Relaxed structures from a DFT study of Te on As's site at the As core of the Lomer edge dislocation in GaAs (F-43m)

They can include metastable forms and reference structures, such as a clean host or a free molecule. Learned potentials proposed many of the starting structures, and made any amorphous part.

The defect in the dipole's cell (As279Ga280Te, charge +1), relaxed in r2SCAN:
560
Lattice="19.9079 -20.1493 -2.0116 19.9108 20.1493 1.9971 0 0 16.0337" pbc="T T T"
Ga 19.948 -18.011 -0.007
As 22.045 -16.572 -0.007
As 18.07 -16.52 -0.006
Ga 20.44 -12.276 -0.012
Ga 24.46 -12.313 0.002
Ga 16.522 -12.167 0.004
Ga 12.623 -11.982 -0.005
As 26.523 -10.891 -0.007
As 18.522 -10.786 0.023
As 22.469 -10.848 0.024
As 10.612 -10.674 -0.004
As 14.633 -10.681 -0.005
Ga 8.629 -6.675 -0.003
Ga 12.589 -6.673 -0.003
Ga 16.482 -6.566 0.011
Ga 24.391 -6.472 0.006
Ga 28.477 -6.379 -0.009
Ga 32.587 -6.381 -0.011
As 10.61 -5.359 -0.004
As 6.725 -5.223 -0.003
As 14.495 -5.221 -0.005
As 18.312 -5.001 0.008
As 22.345 -4.993 0.003
As 26.361 -4.973 -0.01
As 34.695 -4.978 -0.012
As 30.529 -4.856 -0.011
Ga 9.396 -1.24 -0.006
Ga 11.83 -1.236 -0.003
Ga 5.553 -0.825 -0.001
Ga 15.672 -0.81 -0.005
Ga 1.54 -0.747 -0.001
Ga 19.688 -0.726 -0.001
Ga 23.728 -0.688 -0.008
Ga 37.321 -0.703 -0.014
Ga 27.818 -0.619 -0.01
Ga 33.229 -0.624 -0.012
Ga 20.352 -6.335 0.178
As 19.553 -19.408 1.998
Ga 22.26 -15.151 1.997
Ga 18.288 -15.105 1.998
As 24.355 -13.752 2.005
As 20.329 -13.681 2
As 16.468 -13.533 2.008
Ga 18.513 -9.357 2.009
Ga 22.473 -9.361 2.006
Ga 26.515 -9.4 1.997
Ga 10.609 -9.332 2
Ga 14.614 -9.337 2.001
As 8.603 -8.016 2.001
As 12.618 -8.015 2
As 16.566 -7.933 2.007
As 20.468 -7.909 2.035
As 24.476 -7.929 2.003
As 28.518 -7.876 1.995
Ga 10.611 -4.028 2.001
Ga 6.843 -3.864 2.001
Ga 14.38 -3.86 2.002
Ga 18.142 -3.591 2.021
Ga 22.139 -3.564 2.015
Ga 26.226 -3.515 1.997
Ga 34.831 -3.523 1.992
Ga 30.53 -3.362 1.994
As 8.788 -2.511 1.999
As 12.435 -2.511 2.001
As 5.119 -2.214 2.003
As 16.093 -2.199 2.004
As 20.046 -2.137 2
As 24.069 -2.1 2.001
As 36.991 -2.121 1.991
As 28.226 -2.021 1.994
As 32.827 -2.027 1.992
Ga 8.187 1.905 2.002
Ga 13.049 1.914 1.999
Ga 4.057 2.092 2.004
Ga 17.179 2.105 1.999
Ga 21.191 2.154 1.998
Ga 25.128 2.21 1.996
Ga 35.918 2.199 1.991
Ga 28.79 2.683 1.993
Ga 32.255 2.677 1.992
As 10.62 3.105 2
As 6.243 3.462 2.003
As 14.993 3.469 1.999
As 19.097 3.588 1.997
As 23.069 3.641 1.997
As 26.769 3.936 1.994
As 34.278 3.927 1.992
As 30.525 4.277 1.993
Ga 8.614 7.71 2.002
Ga 12.641 7.716 2
Ga 16.714 7.866 1.998
Ga 20.703 7.901 1.997
Ga 24.595 8.009 1.995
Ga 28.507 8.171 1.994
As 10.624 9.24 2.001
As 14.634 9.264 1.999
As 18.69 9.337 1.998
As 22.61 9.397 1.995
As 26.502 9.472 1.994
Ga 24.643 13.585 1.995
Ga 16.767 13.678 1.999
Ga 20.774 13.673 1.997
As 18.824 15.121 1.998
As 22.786 15.112 1.996
Ga 19.949 -18.009 4.002
As 22.044 -16.57 4.002
As 18.072 -16.517 4.002
Ga 20.44 -12.253 4.001
Ga 24.439 -12.287 4.001
Ga 16.538 -12.146 4.004
Ga 12.625 -11.981 4.004
As 26.516 -10.887 4
As 18.529 -10.759 4.004
As 22.455 -10.816 4.001
As 10.613 -10.674 4.004
As 14.634 -10.681 4.004
Ga 8.63 -6.675 4.005
Ga 12.592 -6.673 4.004
Ga 16.491 -6.557 4.01
Ga 20.365 -6.46 4.024
Ga 24.382 -6.46 4.005
Ga 28.474 -6.378 3.999
Ga 32.586 -6.381 3.997
As 10.611 -5.361 4.004
As 6.725 -5.224 4.005
As 14.498 -5.221 4.005
As 18.348 -5.03 4.006
As 22.32 -5.02 4.003
As 26.361 -4.972 4
As 34.695 -4.978 3.996
As 30.528 -4.856 3.997
Ga 9.396 -1.239 4.003
Ga 11.829 -1.236 4.005
Ga 5.553 -0.825 4.007
Ga 15.668 -0.807 4.007
Ga 1.54 -0.746 4.008
Ga 19.689 -0.729 4.005
Ga 23.73 -0.683 4.005
Ga 37.322 -0.703 3.995
Ga 27.819 -0.618 3.999
Ga 33.229 -0.624 3.996
As 7.749 0.528 4.006
As 13.475 0.534 4.004
As 3.677 0.692 4.009
As 17.551 0.701 4.002
As 21.586 0.753 4.001
As 25.626 0.825 4.002
As 35.427 0.813 3.995
As 29.28 1.346 3.997
As 31.766 1.341 3.997
Ga 10.624 4.63 4.005
Ga 6.414 4.899 4.01
Ga 14.834 4.911 4.003
Ga 18.885 5.012 4.001
Ga 22.851 5.057 4
Ga 26.678 5.309 3.997
Ga 34.362 5.295 3.999
Ga 30.522 5.576 3.997
As 8.588 6.209 4.006
As 12.655 6.212 4.004
As 16.796 6.413 4.003
As 20.814 6.479 4.001
As 24.665 6.633 3.999
As 28.515 6.838 3.998
As 32.533 6.834 3.997
Ga 10.625 10.744 4.005
Ga 14.646 10.754 4.003
Ga 18.689 10.782 4.002
Ga 22.611 10.79 4
Ga 26.512 10.816 3.999
As 16.68 12.219 4.003
As 20.671 12.25 4.001
As 24.562 12.217 3.999
As 12.634 12.272 4.004
Ga 22.981 16.523 4.001
Ga 19.012 16.551 4.002
As 21.093 18 4.001
As 19.553 -19.409 6.005
Ga 18.289 -15.1 6.005
Ga 22.259 -15.146 6.004
As 20.329 -13.676 6.004
As 24.349 -13.741 6.003
As 16.473 -13.524 6.006
Ga 18.524 -9.36 6.006
Ga 22.46 -9.365 6.003
Ga 26.508 -9.394 6.002
Ga 10.611 -9.332 6.008
Ga 14.62 -9.333 6.006
As 8.604 -8.016 6.009
As 12.62 -8.016 6.007
As 16.574 -7.934 6.006
As 20.47 -7.903 6.004
As 24.468 -7.928 6.003
As 28.516 -7.876 6.002
Ga 10.613 -4.028 6.008
Ga 6.843 -3.864 6.009
Ga 14.382 -3.857 6.007
Ga 18.154 -3.61 6.005
Ga 22.131 -3.582 6.004
Ga 26.224 -3.513 6.002
Ga 34.831 -3.523 6
Ga 30.529 -3.362 6.001
As 8.789 -2.512 6.007
As 12.436 -2.51 6.009
As 5.119 -2.215 6.011
As 16.103 -2.206 6.006
As 20.047 -2.14 6.005
As 24.061 -2.11 6.004
As 36.991 -2.121 5.999
As 28.226 -2.021 6.002
As 32.828 -2.027 6
Ga 8.187 1.905 6.011
Ga 13.046 1.916 6.007
Ga 4.056 2.093 6.013
Ga 17.179 2.106 6.005
Ga 21.191 2.155 6.004
Ga 25.13 2.214 6.004
Ga 35.92 2.2 5.999
Ga 28.789 2.683 6.002
Ga 32.254 2.676 6.002
As 10.62 3.106 6.009
As 6.244 3.461 6.013
As 14.992 3.469 6.007
As 19.097 3.589 6.006
As 23.069 3.642 6.005
As 26.77 3.939 6.002
As 34.278 3.925 6.003
As 30.525 4.277 6.001
Ga 8.608 7.714 6.01
Ga 12.639 7.717 6.008
Ga 16.713 7.866 6.007
Ga 20.703 7.901 6.005
Ga 24.595 8.01 6.003
Ga 28.508 8.171 6.002
As 10.621 9.241 6.009
As 14.633 9.265 6.008
As 18.689 9.337 6.006
As 22.61 9.397 6.004
As 26.502 9.472 6.003
Ga 24.643 13.585 6.003
Ga 16.767 13.678 6.007
Ga 20.774 13.672 6.005
As 18.824 15.121 6.006
As 22.786 15.111 6.005
Ga 19.949 -18.01 8.009
As 22.044 -16.57 8.007
As 18.072 -16.518 8.007
Ga 20.44 -12.253 8.008
Ga 24.439 -12.287 8.006
Ga 16.537 -12.146 8.008
Ga 12.625 -11.981 8.011
As 26.516 -10.887 8.004
As 18.529 -10.76 8.007
As 22.455 -10.816 8.005
As 10.613 -10.673 8.012
As 14.633 -10.681 8.009
Ga 8.63 -6.675 8.013
Ga 12.592 -6.673 8.01
Ga 16.491 -6.557 8.003
Ga 20.365 -6.46 7.983
Ga 24.382 -6.46 8
Ga 28.474 -6.378 8.005
Ga 32.586 -6.381 8.005
As 10.611 -5.36 8.012
As 6.725 -5.224 8.013
As 14.498 -5.221 8.01
As 18.348 -5.03 8.005
As 22.32 -5.02 8.005
As 26.361 -4.972 8.005
As 34.695 -4.978 8.004
As 30.528 -4.856 8.005
Ga 9.396 -1.241 8.011
Ga 11.829 -1.236 8.013
Ga 5.553 -0.825 8.015
Ga 15.668 -0.807 8.004
Ga 1.54 -0.747 8.016
Ga 19.689 -0.729 8.006
Ga 23.73 -0.683 8.003
Ga 37.322 -0.703 8.003
Ga 27.818 -0.619 8.006
Ga 33.23 -0.624 8.004
As 7.75 0.526 8.014
As 13.474 0.534 8.009
As 3.676 0.691 8.016
As 17.551 0.701 8.008
As 21.586 0.753 8.007
As 25.626 0.825 8.006
As 35.428 0.813 8.003
As 29.279 1.346 8.006
As 31.764 1.339 8.005
Ga 10.623 4.631 8.013
Ga 6.408 4.906 8.014
Ga 14.834 4.912 8.011
Ga 18.885 5.012 8.01
Ga 22.851 5.058 8.009
Ga 26.678 5.309 8.007
Ga 34.367 5.301 8.004
Ga 30.523 5.576 8.005
As 8.585 6.21 8.014
As 12.654 6.213 8.012
As 16.796 6.413 8.011
As 20.814 6.479 8.01
As 24.665 6.634 8.008
As 28.516 6.838 8.007
As 32.533 6.834 8.005
Ga 10.623 10.745 8.013
Ga 14.645 10.754 8.012
Ga 18.689 10.782 8.011
Ga 22.611 10.79 8.008
Ga 26.513 10.817 8.007
As 16.679 12.219 8.011
As 20.671 12.25 8.009
As 24.563 12.217 8.007
As 12.633 12.272 8.012
Ga 22.981 16.522 8.009
Ga 19.012 16.551 8.01
As 21.093 17.999 8.009
As 19.553 -19.408 10.013
Ga 22.26 -15.151 10.011
Ga 18.288 -15.106 10.012
As 24.355 -13.753 10.001
As 20.329 -13.681 10.008
As 16.468 -13.534 10.005
Ga 18.512 -9.357 10.002
Ga 22.474 -9.362 10
Ga 26.515 -9.4 10.008
Ga 10.609 -9.332 10.016
Ga 14.614 -9.337 10.012
As 8.603 -8.015 10.018
As 12.618 -8.015 10.014
As 16.566 -7.933 10.005
As 20.468 -7.909 9.973
As 24.476 -7.929 10.002
As 28.518 -7.876 10.009
Ga 10.611 -4.028 10.016
Ga 6.843 -3.864 10.017
Ga 14.38 -3.86 10.013
Ga 18.141 -3.591 9.989
Ga 22.14 -3.564 9.993
Ga 26.226 -3.515 10.008
Ga 34.831 -3.523 10.009
Ga 30.53 -3.362 10.009
As 8.788 -2.512 10.016
As 12.435 -2.511 10.018
As 5.119 -2.215 10.019
As 16.093 -2.199 10.008
As 20.046 -2.138 10.01
As 24.069 -2.1 10.006
As 36.991 -2.121 10.007
As 28.226 -2.021 10.011
As 32.828 -2.027 10.009
Ga 8.187 1.905 10.017
Ga 13.049 1.914 10.015
Ga 4.056 2.093 10.02
Ga 17.178 2.105 10.012
Ga 21.191 2.154 10.011
Ga 25.128 2.21 10.012
Ga 35.92 2.2 10.006
Ga 28.789 2.683 10.01
Ga 32.254 2.676 10.008
As 10.62 3.105 10.017
As 6.244 3.461 10.016
As 14.992 3.469 10.015
As 19.097 3.588 10.014
As 23.069 3.641 10.013
As 26.769 3.936 10.011
As 34.277 3.925 10.006
As 30.525 4.277 10.01
Ga 8.608 7.714 10.017
Ga 12.639 7.717 10.016
Ga 16.713 7.866 10.015
Ga 20.703 7.901 10.013
Ga 24.595 8.01 10.012
Ga 28.508 8.171 10.011
As 10.621 9.241 10.017
As 14.633 9.265 10.016
As 18.689 9.337 10.015
As 22.61 9.397 10.012
As 26.502 9.472 10.011
Ga 24.643 13.585 10.011
Ga 16.767 13.678 10.015
Ga 20.774 13.672 10.014
As 18.824 15.121 10.014
As 22.786 15.111 10.013
Ga 20.352 -6.333 11.827
Ga 19.949 -18.011 12.018
As 22.045 -16.572 12.015
As 18.07 -16.52 12.016
Ga 20.441 -12.277 12.021
Ga 24.46 -12.313 12.004
Ga 16.521 -12.167 12.008
Ga 12.623 -11.982 12.019
As 26.523 -10.891 12.012
As 18.521 -10.787 11.987
As 22.469 -10.849 11.982
As 10.612 -10.674 12.02
As 14.632 -10.681 12.018
Ga 8.629 -6.675 12.022
Ga 12.589 -6.673 12.017
Ga 16.482 -6.567 12.002
Ga 24.392 -6.472 12
Ga 28.477 -6.379 12.012
Ga 32.587 -6.381 12.013
As 10.61 -5.359 12.02
As 6.725 -5.223 12.022
As 14.495 -5.221 12.019
As 18.311 -5.001 12.002
As 22.346 -4.993 12.006
As 26.361 -4.973 12.015
As 34.695 -4.978 12.013
As 30.529 -4.856 12.013
Ga 9.396 -1.24 12.02
Ga 11.83 -1.236 12.022
Ga 5.553 -0.825 12.023
Ga 15.671 -0.81 12.017
Ga 1.54 -0.746 12.024
Ga 19.688 -0.727 12.011
Ga 23.728 -0.688 12.015
Ga 37.322 -0.703 12.011
Ga 27.818 -0.619 12.015
Ga 33.229 -0.624 12.013
As 7.75 0.528 12.022
As 13.477 0.532 12.019
As 3.677 0.692 12.024
As 17.552 0.701 12.017
As 21.587 0.752 12.016
As 25.624 0.822 12.017
As 35.427 0.813 12.01
As 29.279 1.345 12.014
As 31.766 1.34 12.013
Ga 10.624 4.63 12.021
Ga 6.413 4.899 12.019
Ga 14.834 4.911 12.019
Ga 18.885 5.011 12.018
Ga 22.85 5.057 12.017
Ga 26.678 5.308 12.015
Ga 34.362 5.295 12.009
Ga 30.522 5.576 12.014
As 8.588 6.208 12.02
As 12.655 6.212 12.02
As 16.796 6.413 12.019
As 20.814 6.478 12.018
As 24.664 6.633 12.016
As 28.515 6.837 12.014
As 32.533 6.834 12.012
Ga 10.625 10.744 12.021
Ga 14.646 10.754 12.02
Ga 18.689 10.782 12.019
Ga 22.611 10.79 12.016
Ga 26.512 10.817 12.016
As 16.68 12.219 12.02
As 20.671 12.25 12.018
As 24.562 12.217 12.016
As 12.634 12.272 12.02
Ga 22.981 16.522 12.017
Ga 19.012 16.551 12.019
As 21.093 17.999 12.017
As 19.553 -19.409 14.022
Ga 22.265 -15.156 14.021
Ga 18.282 -15.11 14.022
As 20.328 -13.691 14.021
As 24.353 -13.747 14.02
As 16.472 -13.528 14.023
Ga 18.36 -9.489 14.022
Ga 22.646 -9.511 14.02
Ga 26.542 -9.406 14.019
Ga 10.603 -9.334 14.025
Ga 14.595 -9.338 14.023
As 8.6 -8.015 14.026
As 12.607 -8.012 14.024
As 16.542 -7.921 14.023
Te 20.481 -7.893 14.019
As 24.51 -7.923 14.02
As 28.531 -7.875 14.019
Ga 10.613 -4.028 14.025
Ga 6.843 -3.864 14.026
Ga 14.381 -3.861 14.024
Ga 18.157 -3.592 14.022
Ga 22.122 -3.57 14.021
Ga 26.223 -3.516 14.019
Ga 34.831 -3.523 14.017
Ga 30.529 -3.363 14.018
As 8.789 -2.512 14.024
As 12.437 -2.511 14.026
As 5.119 -2.215 14.028
As 16.1 -2.206 14.022
As 20.048 -2.13 14.022
As 24.061 -2.111 14.021
As 36.991 -2.121 14.016
As 28.224 -2.022 14.019
As 32.827 -2.027 14.017
Ga 8.187 1.905 14.027
Ga 13.049 1.913 14.024
Ga 4.057 2.092 14.028
Ga 17.179 2.105 14.022
Ga 21.191 2.153 14.021
Ga 25.128 2.211 14.021
Ga 35.918 2.199 14.014
Ga 28.79 2.683 14.018
Ga 32.254 2.677 14.017
As 10.621 3.105 14.025
As 6.244 3.462 14.026
As 14.993 3.468 14.024
As 19.098 3.588 14.022
As 23.068 3.641 14.021
As 26.769 3.936 14.019
As 34.278 3.927 14.016
As 30.525 4.277 14.018
Ga 8.614 7.71 14.025
Ga 12.641 7.716 14.025
Ga 16.714 7.866 14.023
Ga 20.703 7.901 14.022
Ga 24.595 8.009 14.02
Ga 28.507 8.17 14.018
As 10.624 9.24 14.025
As 14.634 9.264 14.024
As 18.69 9.337 14.023
As 22.61 9.397 14.02
As 26.502 9.472 14.02
Ga 24.643 13.585 14.02
Ga 16.767 13.678 14.024
Ga 20.774 13.672 14.022
As 18.824 15.121 14.023
As 22.786 15.111 14.021
As 7.75 0.528 16.031
As 13.477 0.532 16.028
As 3.677 0.692 16.033
As 17.552 0.701 16.027
As 21.587 0.752 16.026
As 25.624 0.822 16.025
As 35.426 0.813 16.019
As 29.28 1.345 16.023
As 31.766 1.34 16.022
Ga 10.625 4.63 16.03
Ga 6.413 4.9 16.031
Ga 14.835 4.911 16.028
Ga 18.885 5.011 16.027
Ga 22.851 5.057 16.026
Ga 26.678 5.308 16.023
Ga 34.364 5.298 16.021
Ga 30.522 5.576 16.022
As 8.588 6.208 16.03
As 12.655 6.212 16.029
As 16.797 6.413 16.028
As 20.814 6.478 16.026
As 24.664 6.633 16.024
As 28.515 6.838 16.023
As 32.533 6.835 16.021
Ga 10.633 10.742 16.03
Ga 14.649 10.753 16.028
Ga 18.69 10.782 16.027
Ga 22.611 10.79 16.025
Ga 26.51 10.816 16.024
As 16.681 12.219 16.028
As 20.671 12.25 16.026
As 24.561 12.218 16.024
As 12.638 12.272 16.029
Ga 22.981 16.522 16.026
Ga 19.012 16.551 16.027
As 21.093 17.999 16.026
